First-principles data

| Compound | Symmetry | Theory | Result |
|---|---|---|---|
| CaYCo2Si4 | Amm2 | r2SCAN | electrons per atom (filled shells, Y 4d) 2.2; band centre from the Fermi level (filled shells, Y 4d) -2.89 eV; electrons per atom (filled shells, Co 3d) 8.1; band centre from the Fermi level (filled shells, Co 3d) -1.72 eV; electrons per atom (filled shells, Si 3p) 3.0; band centre from the Fermi level (filled shells, Si 3p) -3.44 eV |
| Ga2RbCsCl8 | R-3, rhombohedral | r2SCAN+rVV10 | hole mass (in the ab plane) 10 m_e; hole mass (along c) 8.3 m_e |